[SevenNet-0 (machine-learned potential)] La2Y2SnGeO (space group Cmcm): compression modulus = 67 GPa